Computed values

When Sc₃YN₂ [P6₃/mmc, hexagonal] (ε_biax = +1.2% in the (0001) plane) is calculated with DFT-r2SCAN, the strain normal to the (0001) plane is -0.473 %. When 6R-TaSe₂ (ε_biax = +0.5% in the (0001) plane) is calculated with r²SCAN+D3(BJ), the strain normal to the (0001) plane is -0.203 %.